Simulation summary

When an O atom (bonded to 3 Ga; 2.86 Å from the defect) at interstitial H (charge -1; as a hydroxyl; nearest metals Ga at 2.5 Å, Zn at 2.5 Å, Ga at 2.5 Å, Ga at 2.7 Å and Ga at 2.8 Å) in non-crystalline Ga-Zn oxide of metal composition Ga:Zn = 2:1 is calculated with DFT (r2SCAN) (remark: not checked against measurements; a learned potential made the glass; metals trap two of the electrons; without the cell's charged background, about 0.2 eV higher per unit of positive charge; with the core hole its sign may differ), the initial-state contribution to the O 1s binding energy shift from the average over O atoms in the defect-free film is -0.18 eV and the initial-state chemical shift of the O 1s XPS binding energy from the same atom's defect-free value is -0.82 eV.
When a Ga atom (neighbours O at 1.83, 1.83 and 1.84 Å; H at 1.57 Å; nearest metal Ga at 2.96 Å; 1.57 Å from the defect) at interstitial H (charge -1; as H on metal; nearest metals Ga at 1.6 Å, Zn at 1.8 Å, Ga at 2.9 Å, Ga at 3.2 Å and In at 3.4 Å) in amorphous In-Ga-Zn oxide (In:Ga:Zn = 3:2:1) is calculated with HSE06 ΔSCF on r²SCAN geometries (remark: not checked against measurements; a learned potential made the glass; usually not the lowest form at this charge; without the cell's charged background, about 0.2 eV higher per unit of positive charge), the core-electron binding energy shift ΔCEBE of Ga 2p from the Ga mean in the defect-free film is -0.18 eV.
We ran DFT (r2SCAN) on Ag diffusion along the (11-21)[1-100] symmetric tilt grain boundary in hcp Ru (remark: this method missed its lab check) and found that its ΔE_sub of Ag relative to the most stable Ag state there is 0.00 eV and its substitutional silver–ruthenium vacancy pair energy relative to the most stable silver state there is 1.49 eV.
When an O atom (bonded to 1 Ga and 2 Zn at 1.83 to 1.95 Å) in amorphous Ga-Zn oxide (Ga:Zn = 1:2) (defect-free, quenched sample 5) is calculated with DFT (r2SCAN) (remark: such values missed their lab check; a learned potential made the glass), the ¹⁷O NMR quadrupolar coupling parameter C_Q is 4.39 MHz and the electric-field-gradient (EFG) asymmetry η is 0.69.
When a copper-on-lead substitution (Cu_Pb) in galena (PbS) (atoms exchanged with reservoirs of the pure elements) is calculated with rev-vdW-DF2 with HSE06 band edges (remark: not checked against measurements), the defect formation energy E^f for a mid-gap Fermi level is 1.14 eV and the ground-state defect charge for E_F − E_V = E_g/2 is -1 e.
We ran r²SCAN+rVV10//rev-vdW-DF2 on H2O2* → 2 OH* on O-precovered Mo(110) (10.7 O/nm²) (A = 1.12 nm²) (remark: the same calculation in rev-vdW-DF2 missed its lab check on clean surfaces' barriers; an adsorbed state may be short-lived; the layer has a lower arrangement that the search missed; no saddle, as the path falls straight to the products; the top lies below the separated reactants or products) and found that its energy of the highest point on the proposed path relative to the adsorbed reactant is -0.01 eV.
We ran LAK on r²SCAN geometries on Si-substituted GaP (F-43m, 3.12% Si occupancy on the P site, 7.7×10²⁰ cm⁻³) (periodically repeated neutral dopants, lattice constants fixed at the undoped r2SCAN values, no SOC) (remark: not checked against measurements) and found that its energy of the L-point electron valley measured from the conduction-band edge, without doping is 0.230 eV, its Δ(E_L − E_c) of the L conduction valley on doping is 0.008 eV, its E_c(Γ) − E_CBM in the undoped host is 0.665 eV and its Δ(E_Γ − E_c) of the Γ conduction valley on doping is 0.078 eV.
We ran ωB97X-D3(BJ) on vapor-phase HF addition to WO2Cl2 producing WO(OH)Cl2F and found that its molar reaction entropy Δ_rS at T = 298 K and p = 1 bar is -135.3 J/(mol K) and its ZPE correction to ΔH_rxn is 8.5 kJ mol⁻¹.
When an O atom (bonded to 2 In and 2 Zn; 2.89 Å from the defect) at an O vacancy holding one H (charge +1; as H on metal; the missing O was bonded to 1 In and 3 Zn; nearest metals Zn at 1.7 Å, Zn at 2.2 Å, In at 2.2 Å, Zn at 2.5 Å and Zn at 3.2 Å) in non-crystalline In-Zn oxide of metal composition In:Zn = 1:3 is calculated with DFT (r2SCAN) (remark: not checked against measurements; a learned potential made the glass; without the cell's charged background, about 0.2 eV higher per unit of positive charge; with the core hole its sign may differ), the initial-state contribution to the O 1s binding energy shift from the average over O atoms in the defect-free film is 0.04 eV and the initial-state chemical shift of the O 1s XPS binding energy from the same atom's defect-free value is 0.13 eV.
We ran optB88-vdW on rev-vdW-DF2 geometries on an ordered monolayer of the silanetriol C10H7F17O3Si (O-H* + R-Si(OH)3 → O-Si(OH)2R* + H2O, R = 1H,1H,2H,2H-perfluorodecyl) on hydroxylated m-HfO2(001), 7.6 bridging OH groups per nm² (remark: this kind of calculation missed its lab check; the silanes aren't cross-linked) and found that its coverage Γ with the lowest energy per adsorbed molecule (2.53 or 3.79) is 3.79 molecules/nm².
When an ordered monolayer of the carboxylic acid C19H38O2 (R-COOH → RCOO* + ½ H2, R = octadecyl) on pristine ZrN(100) is calculated with r²SCAN+rVV10 on rev-vdW-DF2 geometries (remark: this kind of calculation missed its lab check), the molecular areal density of lowest energy per molecule (candidates 3.18, 3.82 and 4.77) is 3.82 molecules/nm².
When P on Zn's site in MgZn7Se8 (space group F-43m) (an ordered alloy, on the 24g site with 4 Se neighbours at a mean 2.46 Å) is calculated with DFT (r2SCAN), the Bader charge on P for defect charge state q = +3 is 0.54 e, the Bader charge on P for defect charge state q = +2 is 0.48 e, the Bader charge on P for defect charge state q = +1 is 0.48 e, the Bader charge on P for defect charge state q = 0 is 0.30 e and the Bader charge on P for defect charge state q = -1 is 0.06 e.
We ran DFT (r2SCAN) on a scandium-on-rhodium substitution (Sc_Rh) in RhSi (space group No. 62) (remark: not checked against measurements) and found that its solution energy of Sc relative to bulk Sc and bulk Rh is 1.28 eV.
When an O atom (of a hydroxyl; neighbours Ga at 1.87 Å (which has 4 O), In at 2.20 Å (5 O); H at 0.975 Å; 0.97 Å from the defect) at interstitial H (charge +1; as a hydroxyl; nearest metals Ga at 2.4 Å, In at 2.6 Å, Ga at 2.7 Å, Zn at 2.9 Å and Ga at 3.2 Å) in a-InGaZnO (In:Ga:Zn = 1:3:2) is calculated with LAK on r²SCAN geometries (remark: such values missed their lab check; a learned potential made the glass), the ¹⁷O NMR quadrupolar coupling parameter C_Q is -6.33 MHz and the electric-field-gradient (EFG) asymmetry η is 0.67.
When gaseous C5F10O (name: perfluoro(3-methyl-2-butanone)) is calculated with G0W0@ωB97X-D3(BJ)//ωB97X-D3(BJ) (remark: not checked against measurements), the IE of occupied level 18, numbered from the top with degenerate levels merged is 24.9 eV, the IE of occupied level 19, numbered from the top with degenerate levels merged is 25.5 eV, the IE of occupied level 20, numbered from the top with degenerate levels merged is 27.6 eV, the IE of occupied level 21, numbered from the top with degenerate levels merged is 34.8 eV and the IE of occupied level 22, numbered from the top with degenerate levels merged is 39.3 eV.
We ran binary-encounter-Bethe (BEB) theory on G0W0 levels//ωB97X-D3(BJ) on gaseous BCl(OMe) (name: chloro(methoxo)boron) (remark: not checked against measurements) and found that its total electron-impact ionization cross section Q_ion(10 eV) is 0.142 Å², its total electron-impact ionization cross section Q_ion(12 eV) is 0.341 Å², its total electron-impact ionization cross section Q_ion(15 eV) is 1.25 Å², its total electron-impact ionization cross section Q_ion(20 eV) is 3.31 Å², its total electron-impact ionization cross section Q_ion(30 eV) is 6.43 Å² and its total electron-impact ionization cross section Q_ion(50 eV) is 9.11 Å².